Calculated properties

| compound | space group | method | modulus of rigidity [GPa] | Young's modulus E [GPa] |
|---|---|---|---|---|
| LiAsF6 (lithium hexafluoroarsenate) | R-3, rhombohedral | r²SCAN+rVV10 | 25 | 58 |
| WMo4B3 | I4/mcm | GGA-PBE | 166 | 421 |